Simulation summary

Q: What does DFT-PBEsol give for the (001) surface of BaSn2O3 (Imma) (15.4 Å film)?
A: The ionization energy is 4.23 eV.

Q: What does DFT-PBEsol give for the Sr2ZnPAs (100) surface (Cmc2_1, No. 36) (film thickness 6.3 Å)?
A: The ionization energy is 3.60 eV.

Task: estimate the r²SCAN+rVV10 result for the IrAlF6 (10-10) surface (R-3, No. 148) (film thickness 4.3 Å).
Answer: ionization energy 7.70 eV

Task: estimate the HISS result for the (11-20) surface of MgCdZn2Te4 (P3m1) (4.4 Å film).
Answer: ionization energy 6.51 eV

Task: estimate the DFT-r2SCAN result for a neutral sulfur vacancy (V_{S}) (next to 1 Bi and 2 Sb) in a sheet of Bi2Sb2S3Te3 (20 atoms per supercell).
Answer: ionization energy 4.87 eV

Task: estimate the HSEsol result for the MgCN2 (11-20) surface (P6_3/mmc, No. 194) (film thickness 8.1 Å).
Answer: ionization energy 5.96 eV

Task: estimate the DFT-HSE06 result for the Pb2CdTe3 (11-20) surface (P-3m1, No. 164) (film thickness 11.1 Å).
Answer: ionization energy 5.14 eV

Task: estimate the DFT-r2SCAN result for the Sn5GeSe6 (010) surface (C2/m, No. 12) (film thickness 12.5 Å).
Answer: ionization energy 4.64 eV

Q: What does DFT-r2SCAN give for the CdSnO3 (100) surface (Pnma, No. 62) (film thickness 11.2 Å)?
A: The ionization energy is 6.65 eV.

Q: What does DFT-r2SCAN give for the Li2PtF6 (100) surface (P4_2/mnm, No. 136) (film thickness 9.3 Å)?
A: The ionization energy is 8.04 eV.

Task: estimate the r²SCAN+D3(BJ) result for a 2D sheet of gamma-InSe (1 layer thick).
Answer: ionization energy 6.24 eV

Task: estimate the DFT-HSE06 result for the InGa3BP5 (11-20) surface (R3m, No. 160) (film thickness 7.6 Å).
Answer: ionization energy 5.71 eV

Q: What does DFT-HSE06 give for the SrGaTaO5 (110) surface (C2/c, No. 15) (film thickness 10.4 Å)?
A: The ionization energy is 6.83 eV.

Q: What does DFT-HSE06 give for the Ga2BAs2Sb (100) surface (Imm2, No. 44) (film thickness 9.7 Å)?
A: The ionization energy is 5.45 eV.

Q: What does DFT-PBEsol give for a (010) slab of K2NaGaAs2 (ca. 7 Å thick)?
A: The ionization energy is 2.26 eV.

Q: What does HSE12s give for the LiCaBi (100) surface (Pnma, No. 62) (film thickness 3.8 Å)?
A: The ionization energy is 3.21 eV.

Q: What does DFT-PBEsol give for the Sc2InN3 (010) surface (Pmmn, No. 59) (film thickness 4.5 Å)?
A: The ionization energy is 3.91 eV.

Q: What does DFT (LDA) give for the SnGe2SeTe2 (010) surface (Cm, No. 8) (film thickness 8.3 Å)?
A: The ionization energy is 4.72 eV.

Q: What does N12 give for the MgPbS2 (11-20) surface (R-3m, No. 166) (film thickness 5.8 Å)?
A: The ionization energy is 4.11 eV.

Q: What does DFT-r2SCAN give for the (11-20) surface of Al3B2As5 (R3m) (5.6 Å film)?
A: The ionization energy is 4.61 eV.

Task: estimate the DFT-HSE06 result for a neutral selenium vacancy (V_{Se}) (6-fold site) in a sheet of Mg2Al2S2Se3 (36 atoms per supercell).
Answer: ionization energy 3.21 eV

Q: What does DFT-r2SCAN give for the (001) surface of CaMgS2 (Cmcm) (16.4 Å film)?
A: The ionization energy is 5.31 eV.

Q: What does DFT (LDA) give for the RbAuC2 (110) surface (P4/mmm, No. 123) (film thickness 15.8 Å)?
A: The ionization energy is 4.92 eV.

Q: What does HISS give for a (001) slab of Ba2CuP2O8 (~13 Å thick, outermost O replaced by Se)?
A: The ionization energy is 6.85 eV.

Task: estimate the DFT (LDA) result for the (110) surface of Ca2Ge3O8 (C2/m) (10.3 Å film).
Answer: ionization energy 6.90 eV

Task: estimate the DFT-PBEsol result for a (100) slab of BeZn2Te3 (t_film ≈ 8 Å, surface ∥ parent {110}_cubic).
Answer: ionization energy 5.23 eV

Task: estimate the DFT-HSE06 result for the HgZn4S4Se (010) surface (Imm2, No. 44) (film thickness 7.8 Å).
Answer: ionization energy 6.23 eV

Q: What does SOGGA give for the trigonal Li2ZrF6 (10-11) surface (film thickness 12.6 Å)?
A: The ionization energy is 9.65 eV.

Q: What does mTASK give for the CaAl2Se4 (100) surface (I422, No. 97) (film thickness 11.2 Å)?
A: The ionization energy is 6.60 eV.

Q: What does DFT-r2SCAN give for the In5NAs3Sb (11-20) surface (R3m, No. 160) (film thickness 8.4 Å)?
A: The ionization energy is 5.11 eV.

Q: What does DFT-r2SCAN give for a (010) film of Ca2MnO4 (about 14 Å thick (on the ordered crystal's own axes), with Pb for the outermost Ca)?
A: The ionization energy is 5.12 eV.

Task: estimate the WC result for the Sc2Te3 (010) surface (P2_1/m, No. 11) (film thickness 6.1 Å).
Answer: ionization energy 5.14 eV